Relaxed structures from a DFT study of N on O's site near the interface of amorphous Al2O3 on amorphous InGaZnO4

They can include metastable forms and reference structures, such as a clean host or a free molecule. Learned potentials proposed many of the starting structures, and made any amorphous part.

A periodic cell (Al104Ga40In40NO315Zn40, charge +1), relaxed in HSE06:
540
Lattice="11 11 0 -11 11 0 0 0 25.6374" pbc="T T T"
O 0.267 21.066 0.132
Ga -2.642 3.671 0.228
O -3.433 9.446 0.224
O 7.58 9.467 0.232
O 0.251 9.875 0.214
Ga -2.689 14.703 0.279
In 2.646 3.915 0.543
In 2.556 14.91 0.496
O -5.333 7.176 0.645
O 5.686 7.186 0.627
Zn -7.399 11.462 0.589
Zn -4.031 11.236 0.712
Zn 6.834 11.201 0.654
Zn 3.529 11.508 0.672
In -7.476 7.494 1.05
In -1.599 9.014 1.023
O -1.988 16.28 1.008
O -1.982 5.237 1.071
In -0.015 6.031 1.135
In 3.581 7.517 1.064
O 1.383 7.646 1.07
Ga -5.304 16.302 1.075
Ga 5.66 16.281 1.067
In -0.028 17.132 1.13
O 1.336 18.788 1.094
In -1.576 20.123 1.069
O -5.208 14.181 1.2
O 5.793 14.184 1.18
O 3.85 5.393 1.292
O 3.8 16.386 1.263
Zn -0.011 2.647 1.504
O -1.911 2.579 1.578
O -7.701 9.783 1.552
O 3.315 9.758 1.577
O 3.041 13.165 1.642
O -1.956 13.644 1.622
Zn -0.047 13.858 1.623
O 0.352 11.928 1.703
O -7.748 13.114 1.663
Zn 1.439 9.595 1.804
Zn -9.596 9.835 1.767
O 0.968 4.281 2.124
O 0.923 15.43 2.143
O 0.775 0.999 2.33
O -5.268 11.225 2.329
O 5.725 11.248 2.275
O -2.257 10.565 2.439
O -1.372 7.49 2.487
O 8.905 10.563 2.549
Ga -5.57 13.03 2.539
O -1.363 18.478 2.467
Ga 5.778 13.054 2.566
O -4.632 5.546 2.848
O -4.597 16.566 2.836
Zn -2.563 16.738 2.85
Zn -2.566 5.727 2.898
O -6.691 7.672 3.06
O 4.337 7.676 3.084
Ga -0.667 11.258 3.054
Ga -8.675 12.734 3.232
Ga 10.416 11.232 3.338
In -6.73 9.794 3.385
Ga 2.845 12.962 3.442
Zn -2.151 2.785 3.49
O 0.371 9.682 3.452
In 4.279 9.844 3.456
Zn -2.273 13.83 3.496
O 0.409 20.604 3.48
O 1.056 6.623 3.561
O 1.103 17.646 3.617
O 7.145 12.967 3.801
O -4.056 13.051 3.758
Ga 1.345 4.78 3.915
Ga -0.243 7.894 3.892
O -6.771 13.605 3.911
O 4.597 13.613 3.901
Ga 1.363 15.809 3.931
Ga -0.26 18.854 3.896
Zn 5.038 15.623 4
Zn -5.994 15.69 3.982
In -3.604 10.879 4.116
O 2.888 11.286 4.135
O -1.719 4.489 4.223
Zn 2.874 7.051 4.214
In 7.448 10.883 4.238
O -8.137 11.21 4.208
O -1.707 15.516 4.199
In -4.956 7.319 4.285
In 6.064 7.333 4.344
O 1.599 13.941 4.327
Zn 2.902 18.05 4.253
O 1.563 2.918 4.384
O 6.046 9.397 4.406
O -1.008 12.421 4.439
O 3.212 5.134 4.481
O -5.008 9.414 4.463
O 3.227 16.116 4.535
O -1.004 1.435 4.636
O -3.09 6.852 4.989
Zn 1.581 10.092 5.023
O 2.948 8.749 5.111
Zn -9.526 9.908 5.126
O -3.045 17.988 5.064
O -8.001 8.752 5.159
N -6.638 13.373 5.363
O -4.616 15.34 5.391
O -2.241 9.991 5.468
Ga 5.731 13.352 5.521
Ga -4.747 13.527 5.489
O 6.217 15.146 5.527
O 8.783 10.075 5.629
Zn 0.096 2.942 5.748
O -0.311 8.053 5.684
Zn 0.145 13.92 5.675
O -0.307 19.024 5.681
O 0.888 4.897 5.806
In -2.715 4.941 5.949
Zn -7.244 11.625 5.927
O 0.875 15.882 5.854
In -2.622 16.106 5.944
O 6.649 11.872 6.024
O -5.919 6.771 6.09
O 5.054 6.775 6.141
O -3.949 12.012 6.087
In 2.818 3.795 6.194
In 2.808 15.014 6.359
In -2.278 8.149 6.524
In -1.264 11.505 6.453
O 4.154 13.304 6.575
Zn 0.366 6.505 6.69
O -10.314 10.633 6.699
O 0.808 10.703 6.71
In 9.767 11.54 6.697
Zn 0.368 17.523 6.742
In -2.221 19.251 6.679
In -7.098 8.2 6.939
In 3.879 8.268 6.921
O -1.213 13.557 7.044
O -1.326 2.638 7.103
Zn 2.775 11.906 7.085
O 1.477 2.603 7.223
O -6.566 10.375 7.165
O 1.529 13.513 7.178
O -1.537 6.266 7.335
O 4.166 10.364 7.275
Zn -5.33 5.365 7.389
Zn -5.325 16.313 7.375
O -1.516 17.264 7.396
O 1.756 7.689 7.637
O 1.788 18.675 7.625
In -4.41 10.752 7.681
O -6.799 15.044 7.723
O -3.507 15.399 7.74
O -3.549 4.474 7.807
O -3.85 8.734 7.775
O 7.081 8.789 7.837
In 6.47 10.814 7.762
Ga 0.853 9.311 7.946
Ga 0.838 20.299 7.935
O 4.001 15.493 7.983
O -2.428 11.377 8.227
O 8.484 11.42 8.395
In -2.855 13.528 8.508
Ga 4.413 13.72 8.543
O -0.854 19.882 8.525
In 8.093 13.598 8.57
O -0.807 9.052 8.71
O -4.858 12.841 8.67
O 6.09 12.92 8.654
In 0.296 3.107 8.82
Ga -6.526 13.627 8.82
In 0.293 14.001 8.812
Zn -2.396 5.563 8.992
O 4.232 8.312 9.027
O -6.76 8.386 8.977
Zn -2.395 16.469 9.013
Ga -7.032 10.275 9.071
O 3.363 12.168 9.096
Ga 3.923 10.214 9.158
O -7.5 12.106 9.192
O -5.096 6.135 9.277
O 5.872 6.05 9.259
O -8.963 9.797 9.293
O 2.023 9.77 9.364
O -0.013 1.155 9.537
Zn 2.287 7.603 9.606
In -4.659 8.139 9.628
In 6.311 8.095 9.636
O 0.052 12.12 9.639
O -1.525 14.767 9.638
Zn 2.263 18.667 9.615
O -1.511 3.876 9.664
O -5.18 10.32 9.725
O 5.697 10.411 9.815
Zn -9.26 11.603 9.982
O 1.677 14.935 10.017
O 1.694 3.975 10.084
In -1.515 10.925 10.065
Ga -1.033 18.924 10.105
O -2.652 7.077 10.238
Ga -0.981 7.916 10.2
Zn 1.76 11.512 10.177
O -2.677 18.021 10.22
In 9.415 11.198 10.402
O 4.518 14.451 10.369
Ga 4.701 16.311 10.375
O 0.49 17.982 10.442
Ga 4.752 5.325 10.487
O 0.524 6.949 10.455
O -6.51 14.494 10.483
Zn -4.739 12.085 10.584
Zn 6.069 12.323 10.554
O -2.846 12.48 10.608
O 8.003 12.721 10.672
O 3.254 6.445 10.814
O 3.241 17.474 10.755
Ga 2.867 14.065 11.196
Ga 2.821 3.078 11.289
O -1.274 20.369 11.299
O -1.224 9.363 11.379
In 1.19 16.364 11.611
In -1.803 3.049 11.714
In 1.199 5.382 11.685
O -8.832 12.431 11.675
O 2.228 12.45 11.748
In -1.777 13.846 11.743
O -7.606 9.351 11.87
O 3.391 9.368 11.889
O -5.554 5.936 12.039
Zn -3.479 6.347 11.991
Ga -6.757 7.524 12.005
Ga 4.237 7.558 12.021
O -5.089 8.485 11.992
O 5.911 8.499 11.954
Zn -3.395 17.274 11.999
O 5.486 5.964 12.102
O -5.697 12.186 12.224
O -0.011 3.695 12.323
O 5.25 12.232 12.262
O -0.036 14.711 12.262
Zn 5.015 10.345 12.392
O -2.869 15.508 12.407
O -2.871 4.626 12.474
Zn -6.032 10.322 12.472
O 2.847 15.312 12.511
O -0.909 1.033 12.568
O 2.816 4.29 12.633
O -0.843 12.089 12.805
Ga 0.904 1.251 12.976
Ga 0.978 12.286 13.074
Ga -1.193 19.923 13.101
Ga -1.194 8.944 13.181
O -2.688 18.757 13.23
O -2.693 7.773 13.266
Ga -8.72 9.1 13.329
Ga 2.291 9.113 13.366
O 0.544 19.27 13.44
Zn 4.378 4.91 13.481
O 3.273 7.352 13.544
O 0.554 8.284 13.487
Zn 4.36 15.912 13.455
O 3.269 18.352 13.534
O 0.545 5.638 13.701
Ga -5.032 13.02 13.685
Ga 5.959 13.045 13.702
O 0.605 16.619 13.672
Ga -4.307 8.449 13.802
Ga 6.693 8.439 13.766
O -3.186 13.179 13.791
O 7.813 13.207 13.793
O -9.492 10.75 13.873
O 1.554 10.762 13.927
O -5.111 14.82 14.025
O 5.883 14.845 14.04
Al 0.063 15.005 14.042
Al 0.065 4.003 14.122
Al -3.248 4.085 14.104
O -4.759 10.194 14.103
O 6.269 10.19 14.074
Al -3.232 15.051 14.071
O 0.873 2.427 14.352
O 1.017 13.556 14.354
O 9.511 9.968 14.575
Al 0.64 6.998 14.721
O -1.5 9.938 14.671
Al 0.654 17.985 14.679
In -1.672 12.062 14.804
In 9.318 12.085 14.761
O -1.569 3.817 14.886
O -1.54 14.832 14.853
O -3.52 16.58 15.044
O -3.532 5.59 15.089
O -7.907 9.244 15.112
O 3.124 9.234 15.134
O -5.263 7.614 15.248
O 5.751 7.608 15.226
Al -7.355 7.519 15.341
Al 3.656 7.51 15.347
O 4.144 5.697 15.376
O -5.676 12.454 15.368
O 5.338 12.456 15.381
O 4.13 16.707 15.369
Al -9.08 10.457 15.61
O -0.796 18.258 15.621
O -0.788 7.248 15.7
Al 1.96 10.449 15.662
Al -4.811 10.943 15.698
Al 6.2 10.934 15.671
O 3.07 3.387 15.811
O 1.993 6.768 15.779
O 3.082 14.415 15.847
Al -5.152 16.699 15.836
O 1.979 17.786 15.777
Al -5.174 5.698 15.855
Al 1.393 2.505 16.08
O 0.687 4.247 16.067
Al 2.469 5.037 16.086
Al -2.361 6.502 16.101
Al 1.415 13.538 16.101
Al 2.464 16.059 16.109
Al -2.356 17.503 16.061
Al -1.172 19.996 16.052
Al -1.165 8.987 16.16
O -3.171 11.33 16.229
O 7.84 11.323 16.219
O 0.683 15.277 16.162
O -8.761 11.992 16.31
O 2.248 12.01 16.318
O -2.825 8.251 16.392
O 8.189 8.267 16.35
O 0.497 9.669 16.38
Al -6.389 13.774 16.392
Al 4.605 13.766 16.409
O 0.465 20.686 16.366
O -0.492 1.863 16.492
O -0.46 12.885 16.471
Al -1.211 3.555 16.697
Al -1.154 14.593 16.67
O -5.47 9.762 16.814
O 5.543 9.758 16.795
O -5.239 15.109 16.779
O 5.745 15.105 16.795
Al -4.502 8.22 16.946
Al 6.519 8.225 16.93
O -2.073 5.139 17.232
O -2.906 13.824 17.246
O -2.059 16.159 17.205
O -7.039 7.68 17.302
O 3.974 7.669 17.3
O 8.065 13.817 17.274
O -4.352 6.39 17.393
O -4.326 17.401 17.363
Al -3.729 4.336 17.647
Al -3.702 15.332 17.623
O -8.271 10.184 17.729
O 2.74 10.174 17.707
Al -6.817 9.325 17.85
Al 4.199 9.318 17.838
Al -3.087 12.171 17.772
Al 7.902 12.155 17.774
O 2.52 5.201 17.856
O 4.292 12.925 17.91
O -6.695 12.951 17.907
O 2.54 16.223 17.877
O 1.535 2.567 18.07
Al 1.008 9.586 18.081
Al -8.344 12.063 18.136
Al 2.636 12.057 18.142
O 1.544 13.577 18.078
Al 0.987 20.599 18.071
Al 2.728 6.873 18.312
Al 2.731 17.891 18.337
O -0.671 3.502 18.516
O -0.829 9.089 18.495
O -0.674 14.523 18.51
O -0.815 20.092 18.532
Al -0.11 1.778 18.649
Al 1.148 4.304 18.628
O 1.37 7.946 18.555
O 6.487 11.537 18.648
O -4.505 11.552 18.631
Al -0.108 12.797 18.642
Al 1.147 15.317 18.613
O 1.385 18.979 18.59
O -4.274 8.498 18.724
O 6.736 8.5 18.713
O -1.668 11.817 18.749
O 0.863 11.199 18.834
O 9.318 11.817 18.769
O 0.11 5.74 18.889
O -10.145 11.197 18.867
O 0.122 16.766 18.882
Al -3.789 17.788 19.147
Al -1.549 5.044 19.232
Al -3.795 6.793 19.16
Al -1.535 16.064 19.21
O -2.056 6.836 19.342
Al -0.306 7.432 19.257
O -3.532 15.763 19.331
O -2.053 17.85 19.337
Al -0.299 18.448 19.274
O -3.542 4.759 19.355
Al -5.862 12.537 19.444
Al 5.1 12.511 19.441
O -6.453 9.359 19.635
O 4.553 9.367 19.624
Al -1.511 10.296 19.625
Al 9.477 10.29 19.625
Al -4.612 9.981 19.775
Al 6.381 9.979 19.778
O 3.463 6.742 19.924
O -7.629 11.911 19.866
O 3.357 11.881 19.877
O 3.458 17.752 19.948
O 1.885 4.254 20.323
O 1.863 15.25 20.333
O -5.052 6.413 20.364
O 5.955 6.403 20.355
O 0.443 12.907 20.448
O -5.011 13.826 20.441
O 5.924 13.853 20.389
O 0.469 1.892 20.508
O 8.001 10.145 20.501
O -2.996 10.154 20.477
Al -6.158 7.78 20.742
Al 4.83 7.768 20.716
Al -10.039 11.199 20.749
Al 0.955 11.192 20.716
O 2.055 9.753 20.832
Al -4.841 15.64 20.788
Al 6.13 15.659 20.789
Al -7.197 10.508 20.912
Al 3.733 10.458 20.931
O -5.401 11.379 20.853
O 5.602 11.386 20.89
O -1.235 15.728 20.942
O -1.232 4.664 20.953
Al 2.951 5.487 21.045
O 0.112 7.476 20.976
O -8.907 9.835 20.958
Al 2.942 16.475 21.044
O 0.125 18.485 21
O -0.564 10.346 21.067
O -0.544 21.347 21.054
O 6.156 8.806 21.443
Al 1.321 3.034 21.46
O -4.814 8.815 21.459
Al 1.293 14.003 21.46
O 4.37 4.577 21.634
O 4.36 15.578 21.643
Al 6.523 12.764 21.715
Al 0.047 5.78 21.8
Al 1.653 8.165 21.756
Al -4.399 12.682 21.794
Al 0.061 16.775 21.811
Al 1.691 19.147 21.78
O -7.395 8.208 22.011
O 3.606 8.238 21.989
O 1.82 6.283 22.136
Al -3.393 9.618 22.108
Al 7.562 9.568 22.104
O -2.736 13.344 22.221
O 8.18 13.313 22.205
O 1.822 17.267 22.152
O -3.84 4.838 22.304
O -3.812 15.852 22.31
Al -2.154 4.177 22.411
O -8.281 13.414 22.429
Al -2.124 15.184 22.385
O 0.988 11.446 22.524
O 2.675 13.443 22.488
O 0.479 3.977 22.64
O 0.431 14.967 22.624
O -7.05 10.91 22.713
O 3.855 10.923 22.729
O -10.07 11.433 22.767
Al -0.518 21.039 22.776
Al -0.399 10.218 22.859
Al -6.852 14.36 22.9
Al 4.114 14.366 22.913
O -1.994 19.921 22.886
O -1.228 5.972 23.029
O -1.95 9.065 22.981
O -3.964 11.116 22.987
O 7.054 11.072 23.063
O -5.384 13.397 23.116
O 5.572 13.367 23.099
O -1.194 16.901 23.114
Al -8.43 11.824 23.224
O 0.759 8.84 23.257
Al 2.454 11.841 23.295
O 0.731 19.803 23.256
O -5.966 6.435 23.62
O 5.025 6.436 23.591
Al -6.848 7.898 23.636
Al 4.149 7.906 23.616
Al -4.425 5.731 23.731
Al -1.73 7.45 23.75
Al -5.586 10.811 23.721
Al 5.335 10.835 23.702
Al 8.367 12.352 23.699
Al -4.441 16.728 23.726
Al -2.319 12.689 23.834
Al -1.745 18.392 23.791
O 9.779 11.32 23.945
O -1.724 3.628 24.157
O -3.419 7.134 24.21
O -5.628 9.113 24.237
O 5.385 9.125 24.21
O -1.017 11.51 24.161
O -1.694 14.512 24.179
O -3.43 18.116 24.229
Al 0.056 3.809 24.303
Al 0.088 14.922 24.317
Al 0.449 0.62 24.747
O 2.836 8.049 24.748
O -6.956 14.434 24.669
O 4.039 14.46 24.674
O 2.816 19.062 24.745
O -8.745 11.566 24.885
Al 1.037 8.365 24.987
O 2.127 11.514 24.951
Al -5.281 13.637 25.026
Al 5.69 13.648 25.027
Al 1.03 19.42 25.004
O -4.332 4.566 25.11
O 7.466 12.91 25.138
O -4.337 15.567 25.113
O 0.372 2.322 25.216
O 1.007 4.932 25.238
O -0.726 7.614 25.205
Al -4.453 8.193 25.197
Al 6.559 8.216 25.194
O -5.748 11.785 25.203
O 5.157 11.798 25.184
O -3.489 12.95 25.171
O 0.996 16.126 25.2
O -0.757 18.73 25.226
O 0.559 13.557 25.328
Al 0.418 11.72 25.478
